DFT results

Within rVV10, KSnBrI2 [P21/m] is found to have an average Br-site bond length (first coordination sphere) of 2.708 Å. Sr2MnO3 [Immm] (uniaxial [010] strain of -1%) was studied in SevenNet-0 (machine-learned potential), where its strain energy equals 0.601 meV atom⁻¹ and its tension-positive uniaxial stress equals -1.239 GPa. Cs2CaMgAs2 [P-4m2] was studied in HISS, where its volume equals 34 Å^3/atom. Na2ScInCl6 [R3] (on the lattice of Na2ScInBr6) was studied in WC, where its calculated energy band gap equals 3.2 eV. Within OFR2, Pt6SnPb5 [R32] is found to have a volume of 22 Å^3/atom. Within BEEF-vdW, MgSc2CSb [P4/mmm] is found to have a volume of 18 Å^3/atom. LaNiCu2 [R-3m] was studied in SevenNet-0 (machine-learned potential), where its heat of formation equals -0.2 eV/atom. CaTlSeBr [R3m] was studied in r²SCAN+rVV10, where its heat of formation equals -1.7 eV/atom. CsRbH2I4 [I422] was studied in PBEsol+D3, where its hole effective mass (harmonic mean over directions) equals 0.797 m0. Sr2AuAl [R3m] was studied in RPA@r²SCAN, where its heat of formation equals -0.4 eV/atom. BaPdSn2 [R-3m] was studied in hybrid DFT (HSE06), where its heat of formation equals -0.8 eV/atom. L12 Fe3Ga [Pm-3m] (+2% biaxial strain in the (001) plane) was studied in DFT (LDA), where its lowest Γ-point phonon frequency excluding acoustic modes (imaginary reported as negative) equals 180.6 cm⁻¹. Ca2PdPtGe6 [Amm2] was studied in DFT (PBEsol), where its heat of formation equals -0.6 eV/atom. Within hybrid DFT (HSE06), Cd3ZnO4 [P-43m] (-0.5% biaxial strain in the (110) plane) is found to have a volume of 15 Å^3/atom. Zr4RuCu [Cmmm] was studied in DFT (PBEsol) (remark: without LO-TO splitting), where its highest-frequency Γ mode without LO–TO splitting equals 227 cm⁻¹. In2Ga4NP4As [P1] was studied in LC-ωPBE, where its calculated energy band gap equals 5.8 eV. Within HSE12s, SrMgZnN2 [I4mm] is found to have a calculated direct gap Eg,dir of 1.109 eV. MgHg2Te3 [Cmc21] was studied in CAM-B3LYP, where its elastic Debye temperature θD equals 165.1 K. Rb4HClBr2 [P2/m] was studied in HSE06+BSE, where its binding energy E_bind of the lowest momentum-direct exciton equals 1.364 eV, its lowest optically allowed excitonic transition energy equals 3.315 eV and its refractive index at λ = 589 nm from the Bethe–Salpeter equation equals 1.844. LaSc2NSe2 [P-3m1] was studied in DFT (PBEsol), where its electronic DOS in a window of about ±0.2 eV centered on the Fermi energy equals 0.418 states/eV per atom, its shear modulus (VRH average) equals 60.66 GPa, its Young's modulus (Voigt–Reuss–Hill average) equals 152.9 GPa, its elastic modulus C11 equals 165.7 GPa, its elastic modulus C12 equals 65.03 GPa and its elastic modulus C13 equals 76.03 GPa. Ga2S5 [I4/m] was studied in DFT (PBEsol) (remark: doubtful), where its hole effective mass (harmonic mean over directions) equals 0.758 m0. Within SevenNet-l3i5 (machine-learned potential), HfTiB4 [Pmmm] is found to have a shear modulus (VRH average) of 164.5 GPa, a Young's modulus (Voigt–Reuss–Hill average) of 405.9 GPa, a ν_VRH of 0.233, a longitudinal sound velocity vl (polycrystalline) of 7.691 km/s, a transverse acoustic velocity vT in polycrystalline form of 4.536 km/s and an elastic Debye temperature θD of 710.8 K. Within DFT (r2SCAN), CoRh2Pt [I-4m2] is found to have a total magnetic moment per atom of 0.7 Bohr magnetons per atom. Within DFT (PBEsol), Cd2HgZnSe4 [I-4] (remark: doubtful: the gap is so narrow that the bands may be inverted) is found to have a hole effective mass (harmonic mean over directions) of 0.066 m0. When GaP0.8As0.2 (alloy, F-43m) is measured, the smallest direct gap is 2.44 eV (polycrystal, 1e+17 carriers per cm³, 300 K, electroreflectance). Ga5P4As [Imm2] was studied in HSEsol, where its calculated direct gap Eg,dir equals 2.167 eV. Within DFT (r2SCAN), MgZn5Te6 [P3m1] (remark: without LO-TO splitting) is found to have a highest-frequency Γ mode without LO–TO splitting of 289 cm⁻¹. Within DFT (LDA), ClF [P21/c] (at 6 gigapascals) (remark: without LO-TO splitting) is found to have a highest-frequency Γ mode without LO–TO splitting of 654 cm⁻¹. Within AM05, Zr4C2TeSe [P-6m2] is found to have a heat of formation of -1.1 eV/atom. Within DFT (r2SCAN), Zr2Al [P63/mmc] (in the Ti2Al lattice) (remark: without LO-TO splitting) is found to have a highest-frequency Γ mode without LO–TO splitting of 407 cm⁻¹. Within optB86b-vdW, NiCu2In4 [R-3m] (remark: doubtful: it includes the strain energy of another functional's geometry) is found to have a heat of formation of 0.0 eV/atom. Within DFT (PBEsol), ZrMo2SiC4 [P3m1] (+1% biaxial strain in the (10-10) plane, other dimensions held) is found to have an electronic DOS in a window of about ±0.2 eV centered on the Fermi energy of 0.348 states/eV per atom, a strain energy of 3.315 meV atom⁻¹ and an average in-plane stress (σxx + σyy)/2 (tensile > 0) of 4.149 GPa. Within hybrid DFT (HSE06), FeRh2In [P4/mmm] (uniaxial [100] strain of -3%) is found to have a total magnetic moment per atom of 1.3 Bohr magnetons per atom.